Computed values

rhombohedral MnFe₃Si₄ in R3, no. 146, Co atom occupying a Fe lattice site, 1 out of 12 by PBEsol → substitutional energy -0.1 eV
monoclinic PbSnS₂ in P2₁/c, no. 14, Al atom occupying a Pb lattice site, 1 out of 8 by rVV10 (remark: doubtful) → M_tot per cell 0.319 μB, maximum site-projected spin moment 0.068 μB
orthorhombic In₈P₇As in Pmmm, no. 47, neutral Li interstitial defect, supercell size: 32 atoms by r2SCAN → largest atomic shift in the host crystal 0.235 Å
cubic Pd₂Ni₆N in Fm3̄m, no. 225 by r2SCAN+rVV10 → volume per atom 11 A^3/atom
MgLuNO in P4/mmm by HISS → elastic constant C44 147.1 GPa, Poisson's ratio (Hill) 0.190, longitudinal sound velocity vl (polycrystalline) 6.724 km/s, polycrystalline transverse sound velocity 4.159 km/s, ΘD (elastic) 599.0 K
tetragonal Hf₂Rh₂Au in P4/mbm, no. 127 by BEEF-vdW (remark: doubtful) → average DOS within approximately ±0.2 eV of the Fermi level 0.781 states/eV per atom
monoclinic CuAgGaAlTe₄ in C2, no. 5 by GW (G₀W₀@r2SCAN) → calculated Eg 0.9 eV
monoclinic Hf₉Se₂S₁₆ in C2/m, no. 12, two dopants in close proximity by r2SCAN+D3(BJ) → pair interaction energy (negative = attractive) 0.013 eV
orthorhombic TiBi₂ in Fddd, no. 70, (010) slab, 7.6 Å thin film by r2SCAN → E_surf 0.8 J/m²
Mg2Al2S2Se3, neutral Se vacancy (3-fold site) in a sheet, 36-atom cell, from the pure elements by LDA (remark: doubtful: it includes the strain energy of another functional's geometry) → E_form 4.0 eV
hexagonal TaNiSi in P6̄2m, no. 189 by r2SCAN → calculated Eg 0.0 eV
tetragonal CaMg₂Cu₄ in I4/mcm, no. 140, (101) slab, 11.1 Å thin film by r2SCAN → E_surf 1.1 J/m²